Calculations on the gas-phase reaction Ru(C2H5)Cp(CO)2 + SiH3OH → Ru(OSiH3)Cp(CO)2 + C2H6 (second reactant: a molecular model of a lone silanol, in its smallest model; surface modeled: silica) with r2SCAN-D4//ωB97X-D3(BJ) (remark: not checked against measurements) yield a transition-state enthalpy at 298 K (relative to the separated reactants, singlet path, step 2 of 2) of 79.3 kJ/mol. With PBE0-D3(BJ)//ωB97X-D3(BJ), we obtain for the gas-phase reaction Ru(C2H5)Cp(CO)2 + Si(OH)(OSiH3)3 → Ru(OSi(OSiH3)3)Cp(CO)2 + C2H6 (second reactant: a molecular model of a lone silanol; surface modeled: silica) (remark: not checked against measurements; a lower saddle may exist) a transition-state enthalpy at 298 K (relative to the separated reactants, singlet path, step 1 of 2) of 116.1 kJ/mol. With PW6B95-D3(BJ)//ωB97X-D3(BJ), we obtain for the gas-phase ligand-transfer reaction leading from MoCl5 + Al(N(CH3)2)3 to Mo(N(CH3)2)Cl4 + Al(N(CH3)2)2Cl (remark: not checked against measurements) a transition-state enthalpy at 298 K (relative to the separated reactants, doublet path, step 2 of 2) of -131.1 kJ/mol. With PBE0-D3(BJ)//ωB97X-D3(BJ), we obtain for the protonolysis reaction PtCl2(CO)2 + CH3C(O)OH → Pt(CH3C(O)O)Cl(CO)2 + HCl in the gas phase (remark: the same calculation in ωB97M-V missed its lab check on activation energies) a transition-state enthalpy at 298 K (relative to the separated reactants, singlet path, step 2 of 2) of 13.7 kJ/mol. Calculations on IrCl(CO)3 + Si2Cl6 → Ir(SiCl3)(CO)3 + SiCl4 (silylation, gas phase) with PBE0-D3(BJ)//ωB97X-D3(BJ) (remark: not checked against measurements) yield a transition-state enthalpy at 298 K (relative to the separated reactants, singlet path, step 2 of 2) of -15.2 kJ/mol. With PBE0-D3(BJ)//ωB97X-D3(BJ), we obtain for the gas-phase protolysis W(NH2)2Cl4 + NH3 → W(NH2)3Cl3 + HCl (remark: the same calculation in ωB97M-V missed its lab check on activation energies) a transition-state enthalpy at 298 K (relative to the separated reactants, singlet path, step 2 of 2) of -3.8 kJ/mol. Calculations on the vapor-phase ligand metathesis of BBr3 with Al(CH3)2Cl giving BBr2Cl and Al(CH3)2Br with CCSD(T)//ωB97X-D3(BJ) (remark: not checked against measurements; its basis overbinds saddles with such heavy atoms, so the barrier is probably too low) yield a transition-state enthalpy at 298 K (relative to the separated reactants, singlet path, step 2 of 2) of -24.6 kJ/mol. Calculations on the gas-phase protolysis SiH(N(CH3)2)3 + HI → SiHI(N(CH3)2)2 + HN(CH3)2 with r2SCAN-D4//ωB97X-D3(BJ) (remark: the same calculation in ωB97M-V missed its lab check on activation energies) yield a transition-state enthalpy at 298 K (relative to the separated reactants, singlet path, step 2 of 2) of -19.5 kJ/mol. With ωB97M-V//ωB97X-D3(BJ), we obtain for the gas-phase ligand exchange Ni(Me-amd)2 + BH3 → NiH(Me-amd) + BH2N(C(CH3)(NCH3))(CH3) (Me-amd: N,N'-dimethylacetamidinate) (remark: not checked against measurements; spin-contaminated) a transition-state enthalpy at 298 K (relative to the separated reactants, singlet path, step 2 of 2) of -101.1 kJ/mol. Calculations on the gas-phase protolysis MoCp2Cl2 + HI → MoCpCl2I + CpH with PBE0-D3(BJ)//ωB97X-D3(BJ) (remark: the same calculation in ωB97M-V missed its lab check on activation energies) yield a transition-state enthalpy at 298 K (relative to the separated reactants, singlet path, step 1 of 2) of 76.5 kJ/mol. Calculations on the gas-phase silylation Hf(N(CH3)2)4 + SiH2Cl2 → Hf(N(CH3)2)3(SiHCl2) + HN(CH3)2 with PW6B95-D3(BJ)//ωB97X-D3(BJ) (remark: not checked against measurements; part of the path wasn't followed, so the barrier may be higher) yield a transition-state enthalpy at 298 K (relative to the separated reactants, singlet path, step 1 of 2) of 58.8 kJ/mol. With r2SCAN-D4//ωB97X-D3(BJ), we obtain for the gas-phase ligand exchange Rh(C2H4)2(acac) + AlCl3 → Rh(C2H4)2Cl + Al(acac)Cl2 (acac: acetylacetonate) (remark: not checked against measurements) a transition-state enthalpy at 298 K (relative to the separated reactants, singlet path, step 1 of 2) of -26.8 kJ/mol. Calculations on the gas-phase reaction Mo(N(CH3)2)4 + cyclo[OSiH2OSiH2] → Mo(OSiH2OSiH2N(CH3)2)(N(CH3)2)3 (second reactant: a molecular model of a siloxane ring of two Si; surface modeled: silica) with ωB97M-V//ωB97X-D3(BJ) (remark: not checked against measurements; part of the path wasn't followed, so the barrier may be higher) yield a transition-state enthalpy at 298 K (relative to the separated reactants, singlet path, step 2 of 2) of -72.5 kJ/mol. With r2SCAN-D4//ωB97X-D3(BJ), we obtain for the gas-phase oxidative addition IrCl3 + SiH2Cl2 → IrH(SiHCl2)Cl3 (remark: the same calculation in ωB97M-V missed its lab check on activation energies; strong spin-orbit coupling is left out) a transition-state enthalpy at 298 K (relative to the separated reactants, triplet path, step 1 of 2) of -29.6 kJ/mol. With ωB97M-V//ωB97X-D3(BJ), we obtain for the vapor-phase ligand metathesis of ReF6 with AlI3 giving ReF5I and AlFI2 (remark: not checked against measurements; strong spin-orbit coupling is left out) a transition-state enthalpy at 298 K (relative to the separated reactants, doublet path, step 1 of 2) of 3.7 kJ/mol. Calculations on the vapor-phase ligand metathesis of BBr3 with BCl3 giving BBr2Cl and BBrCl2 with PBE0-D3(BJ)//ωB97X-D3(BJ) (remark: not checked against measurements) yield a transition-state enthalpy at 298 K (relative to the separated reactants, singlet path, step 2 of 2) of 50.8 kJ/mol.